Computed values

| formula | symmetry | functional | resistivity times mean free path along worst axis [×10⁻¹⁶ Ω m²] | spin polarisation of current [%] |
|---|---|---|---|---|
| Fe3Co3Ni2 | Immm, no. 71 | r²SCAN | 11.2 | 88 |